Computed values

DFT (r2SCAN) predicts that TbTa2Os2 (001) (#139) has a workfunction of 3.42 eV. r²SCAN+rVV10 gives CdZnGa4S8 (#81) a ρ of 3.94 g/cm^3, an energy above the convex hull of competing phases of 6 meV atom⁻¹ and an atomisation energy per atom of 3.68 eV atom⁻¹. r²SCAN+rVV10 gives Y4Al2N (#139) a shear modulus of 28 GPa and an E-modulus of 74 GPa. r²SCAN+rVV10 predicts that CaZnSi (P63/mmc) has a magnetization M of 0.00 μB per atom. DFT (r2SCAN) predicts that LuScRh8B8 (#115) has a magnetization M of 0.00 μB per atom. DFT (r2SCAN) gives CaGa4 (112) (#139) a γ_surf of 0.61 J m-2. DFT (r2SCAN) predicts that a dilute As solute in FeB-type TiSi (Pnma) has a dissolution energy of arsenic of -0.34 eV, a solution energy of As referenced to its chemical potential at saturation of 0.77 eV and a ΔV per As atom of 1.9 Å^3. DFT (r2SCAN) predicts that WCuGe24Si32P6 (#1) has a shear modulus of 56 GPa and an E-modulus of 138 GPa.